short-circuited RuO2(110)/P4mm-BaTiO3(001)/RuO2(110) heterostructure with O-terminated RuO2 at both interfaces, 11 cation planes thick, ending in BaO, rutile RuO2 strained to fit the film, single domain, polarity named as it started, planes counted from the interface that the polarization points away from | r2SCAN+rVV10 (remark: not checked against measurements; the film didn't stay uniform, so its phase and any polarization are only the starting ones; an interface reacted) | average Bader charge of the cations in cation plane 1: 1.58 e | average Bader charge of the cations in cation plane 2: 2.23 e | average Bader charge of the cations in cation plane 3: 1.56 e | average Bader charge of the cations in cation plane 4: 2.29 e | average Bader charge of the cations in cation plane 5: 1.56 e | average Bader charge of the cations in cation plane 6: 2.29 e
N adatom on the stepped Rh(211) surface, 1.4 N/nm², most stable site | rev-vdW-DF2 | height h of N above the top atoms of the bare surface: 0.74 Å | closest nitrogen–rhodium contact distance: 1.88 Å | Bader effective charge of N: -0.68 e
amorphous HfO2 with 6.7 OH groups/nm², N atom (bonded to H and 2 C, and to Hf of the surface) of intact adsorbed HNEtMe, surface concentration Γ = 0.84 nm⁻² | HSE06 ΔSCF on r2SCAN+rVV10 geometries (remark: its lab check passed, but had no case like this; one small patch, and a learned potential made the glass) | N 1s BE (vs. E_vac of the adsorbate-free surface, one-point calibration to experiment): 404.59 eV
hafnium nitride (space group Fm-3m), vacancy-mediated migration of rhodium, substituting for Hf, as a complex with a vacant Hf site | RPBE on r2SCAN geometries (remark: not checked against measurements) | binding energy of the solute–vacancy pair (positive values mean binding): -0.06 eV